Computed values

Crystal	Space group	System	Functional	Result
tetragonal HfWN2	#123	-	r2SCAN	density of states within about 0.2 eV of the Fermi level 0.492 states/eV per atom; mean Fermi velocity 6.113 10⁵ m/s
trigonal Sn3SSe2	#164	-	LDA	density of states within about 0.2 eV of the Fermi level 0.426 states/eV per atom
Ga-II	#220	ε_[111] = +1.6%, uniaxial	LDA	density of states within about 0.2 eV of the Fermi level 0.412 states/eV per atom
L10 AuCu	P4/mmm	-1% biaxial strain in the (001) plane	PBE	density of states within about 0.2 eV of the Fermi level 0.316 states/eV per atom; mean Fermi velocity 10.88 10⁵ m/s